Computed values

reaction MoO2(acac)2* → MoO(acac)2* + O* on Mo(110) precovered with 1.1 acac per nm², 1.75 nm² cell, acac: acetylacetonate by r2SCAN+rVV10//rev-vdW-DF2 (remark: the same calculation in rev-vdW-DF2 missed its lab check on clean surfaces' barriers; the saddle has no imaginary mode on a rigid slab; the search may have missed a lower arrangement of the layer) -> apparent activation barrier, referenced to the gas-phase reactant -6.44 eV
monolayer boron phosphide on a polar monolayer of α-In2Se3-type Ga2Se3, 2×2 on √3×√3 cells, rotated by 30°, the polar layer strained to fit, the polar layer's dipole away from boron phosphide, which lies on its sixfold side by optB86b-vdW (remark: not checked against measurements) -> valence band offset (boron phosphide's edge minus the polar layer's) 0.348 eV, valence band edge of boron phosphide relative to the vacuum below the polar layer -4.432 eV, conduction band offset (boron phosphide's edge minus the polar layer's) 0.791 eV, conduction band edge of boron phosphide relative to the vacuum below the polar layer -2.987 eV
gas-phase ion-pair formation e⁻ + Mg(OH)(dmap) → Mg(dmap)⁺ + OH⁻ + e⁻, dmap: 1-dimethylamino-2-propoxo by r2SCAN-D4//ωB97X-D3(BJ) (remark: not checked against measurements) -> Eth (thermochemical, 0 K) 9.05 eV
hafnium diboride (P6/mmm, no. 191), Cl bound to the Hf vacancy, Cl adjacent to 4 B and 2 Hf, including the cost of creating the vacancy, HCl as Cl source with H₂ as by-product, elemental reservoir for the removed Hf by RPBE on rescaled r2SCAN geometries (remark: not checked against measurements) -> solution energy E_sol excluding zero-point energy 10.11 eV, zero-point-corrected dissolution energy (zero-point term from r²SCAN) 10.12 eV